{"formula": "hydroxylated hexagonal La2O3(0001) with a surface OH concentration of 10.0 × 10¹⁴ cm⁻²", "case": "C atom (in C2H6Al; bonded to 3 H and Al; one of 2 alike) of the adsorbed product of the step O-H* + AlMe3 → O-AlMe2* + CH4, adsorbed at an areal density of 0.83/nm²", "xc": "r²SCAN on r²SCAN+rVV10 geometries", "remark": "one of several forms of this termination; the surface is metastable, as it has a lower form; the product may have lower forms; a little less sure, as it converged slowly", "C Bader charge (core-hole state, incl. hole charge) [e]": -1.32, "Bader electron gain ΔN of the adsorbate in response to core ionization (overestimates the transferred charge)": 0.11}
{"formula": "monoclinic HfO2(001) after fluorination, with 7.6 F atoms/nm² in bridge sites", "case": "C atom (in C5HF6O2; bonded to 3 F and C; C-F 1.32 to 1.39 Å, C-C 1.55 Å) of reacted hexafluoroacetylacetone (enol) (split into C5HF6O2 (on Hf) and H (on O)), adsorbed at an areal density of 0.95/nm²", "xc": "r²SCAN on r²SCAN+rVV10 geometries", "remark": "one of several forms of this termination; the surface is metastable, as it has a lower form; other products may be lower", "Bader effective charge of carbon in the ground state [e]": 1.84}
{"formula": "α-cristobalite SiO2(101) with 4.9 single silanols per nm²", "case": "C atom (in C6H8Ir; bonded to 2 H and 2 C; one of 2 alike) of the adsorbed product of the step O-H* + Ir(MeCp)(chd) → O-Ir(chd)* + MeCpH (chd = 1,3-cyclohexadiene), coverage 0.61 per nm²", "xc": "r²SCAN on r²SCAN+rVV10 geometries", "remark": "the product may have lower forms", "Bader effective charge of carbon in the ground state [e]": 0.07, "C Bader charge (core-hole state, incl. hole charge) [e]": -1.08, "Bader electron gain ΔN of the adsorbate in response to core ionization (overestimates the transferred charge)": 0.11}
{"formula": "clean silicon (111) surface with its 2×2 adatom–rest-atom reconstruction", "case": "C atom (in C2H5S; bonded to 2 H, C and S) of reacted EtSH (split into C2H5S (on Si) and H (on Si)), adsorbed at an areal density of 0.65/nm²", "xc": "r²SCAN on r²SCAN+rVV10 geometries", "remark": "the real surface's full reconstruction is left out; other products may be lower", "Bader effective charge of carbon in the ground state [e]": -0.09, "C Bader charge (core-hole state, incl. hole charge) [e]": -1.04, "Bader electron gain ΔN of the adsorbate in response to core ionization (overestimates the transferred charge)": 0.26}
{"formula": "amorphous Si3N4 with 4.3 NH2 and 4.3 NH per nm²", "case": "C atom (in a molecule with no bond to the surface; bonded to 3 H and O) of intact adsorbed MeOH, coverage 0.86 per nm²", "xc": "r²SCAN on r²SCAN+rVV10 geometries", "remark": "one small patch, and a learned potential made the glass; the surface is metastable, as it has a lower form", "Bader effective charge of carbon in the ground state [e]": 0.53, "C Bader charge (core-hole state, incl. hole charge) [e]": -0.56, "Bader electron gain ΔN of the adsorbate in response to core ionization (overestimates the transferred charge)": 0.09}
{"formula": "one carbon atom introduced into the amorphous TaC structure", "case": "in one cell, at the highest saddle of the easiest endless path, with nearby atoms Ta 2.03, Ta 2.04, Ta 2.05, C 2.06, Ta 2.15 Å away", "xc": "DFT (r2SCAN)", "remark": "a learned potential made the glass", "Bader charge on C [e]": -1.40, "approximate partial molar volume of carbon (per atom) [Å3]": 8.4, "maximum host-atom displacement d_max (found for tantalum) [Å]": 0.36}
{"formula": "Si0.5Ge0.5(100)-2×1 with 1 ML of H (one on every dimer atom)", "case": "C atom (in C4H10AlO; bonded to 3 H and C; one of 2 alike) of the adsorbed product of the step Si-H* + AlMe2(OiPr) → Si-AlMe(OiPr)* + CH4, adsorbed at an areal density of 0.82/nm²", "xc": "r²SCAN on r²SCAN+rVV10 geometries", "remark": "one random arrangement of the alloy; the product may have lower forms", "Bader effective charge of carbon in the ground state [e]": 0.01, "C Bader charge (core-hole state, incl. hole charge) [e]": -1.11, "Bader electron gain ΔN of the adsorbate in response to core ionization (overestimates the transferred charge)": 0.11}
{"formula": "Pt(111), with a quarter layer of O in fcc hollows (2×2)", "case": "C atom (in C9H15Pt; bonded to H, 2 C and Pt; one of 3 alike) of the adsorbed product of the step Pt(MeCp)Me3 → C9H15Pt* + H* (Pt(MeCp)Me3 dissociates at a C-H bond of the ring's methyl), coverage 0.94 per nm²", "xc": "r²SCAN on r²SCAN+rVV10 geometries", "remark": "the program warned about the relaxation's electronic state; the product may have lower forms", "Bader effective charge of carbon in the ground state [e]": -0.10, "C Bader charge (core-hole state, incl. hole charge) [e]": -1.23, "Bader electron gain ΔN of the adsorbate in response to core ionization (overestimates the transferred charge)": 0.70, "difference between the highest and lowest initial-state C 1s shifts of like atoms [eV]": 0.09}
{"formula": "hydroxylated α-Al2O3(0001), with 15.3 bridging OH per nm²", "case": "C atom (in a molecule with no bond to the surface; bonded to H, C and N; one of 2 alike) of intact adsorbed 1,3-dimethylimidazol-2-ylidene, coverage 0.73 per nm²", "xc": "r²SCAN on r²SCAN+rVV10 geometries", "Bader effective charge of carbon in the ground state [e]": 0.47, "C Bader charge (core-hole state, incl. hole charge) [e]": -0.80, "Bader electron gain ΔN of the adsorbate in response to core ionization (overestimates the transferred charge)": 0.08}
{"formula": "pristine cobalt (0001) substrate", "case": "C atom (bonded to 2 H, N and C) of intact adsorbed BuNH2, adsorbed at an areal density of 1.19/nm²", "xc": "r²SCAN on r²SCAN+rVV10 geometries", "Bader effective charge of carbon in the ground state [e]": 0.32}
{"formula": "4H-carborundum", "sg": "P63mc", "case": "Al at the Si position neighboring F at the C position (Al_Si–F_C), 4H, q = 0, sites: C (4 Si at 1.89 Å) and Si (4 C at 1.89–1.90 Å)", "xc": "DFT (r2SCAN)", "2-atom average of the C net atomic charge (Bader) at 3.2 Å from the defect center [e]": -2.67, "2-atom average of the Si net atomic charge (Bader) at 3.6 Å from the defect center [e]": 2.73, "Si Bader charge (one atom, 3.8 Å from the defect center) [e]": 2.74, "C Bader charge (one atom, 3.9 Å from the defect center) [e]": -2.73, "Si Bader charge (one atom, 5.4 Å from the defect center) [e]": 2.71}
{"formula": "pristine titanium (0001) substrate", "case": "C atom (in C5H14NSi; bonded to 3 H and Si; one of 3 alike) of reacted SiMe3(NMe2) (split into C5H14NSi (on Ti) and H (on Ti)), adsorbed at an areal density of 0.84/nm²", "xc": "r²SCAN on r²SCAN+rVV10 geometries", "remark": "other products may be lower; the hole is probably overscreened in this small cell; a charge-transfer final state, so the main line may lie higher", "C Bader charge (core-hole state, incl. hole charge) [e]": -1.39, "Bader electron gain ΔN of the adsorbate in response to core ionization (overestimates the transferred charge)": 0.55}
{"formula": "bare GaAs(110)", "case": "C atom (bonded to 2 H, O and C; one of 4 alike) of intact adsorbed Si(OEt)4, coverage 0.74 per nm²", "xc": "r²SCAN on r²SCAN+rVV10 geometries", "remark": "less sure, as electrons probably drifted into a level that the hole pulls down", "C Bader charge (core-hole state, incl. hole charge) [e]": -0.62, "Bader electron gain ΔN of the adsorbate in response to core ionization (overestimates the transferred charge)": 0.18}
{"formula": "Mo(110), with half a layer of O in threefold hollows (2×1)", "case": "C atom (bonded to 2 H, O and C; C-O 1.44 Å, C-C 1.51 Å; one of 2 alike) of intact adsorbed Si(OEt)4, coverage 0.89 per nm²", "xc": "r²SCAN on r²SCAN+rVV10 geometries", "remark": "at best metastable, as a reacted form is lower; the hole is probably overscreened in this small cell", "C Bader charge (core-hole state, incl. hole charge) [e]": -0.59, "Bader electron gain ΔN of the adsorbate in response to core ionization (overestimates the transferred charge)": 0.28}
{"formula": "half-monolayer (2×1) phase of O in triply coordinated sites on W(110)", "case": "C atom (in CH3O; bonded to 3 H and O) of the adsorbed product of the step MeOH → OMe* + H* (MeOH dissociates at a bond to H), adsorbed at an areal density of 0.88/nm²", "xc": "r²SCAN on r²SCAN+rVV10 geometries", "remark": "the product may have lower forms", "Bader effective charge of carbon in the ground state [e]": 0.41, "C Bader charge (core-hole state, incl. hole charge) [e]": -0.66, "Bader electron gain ΔN of the adsorbate in response to core ionization (overestimates the transferred charge)": 0.43}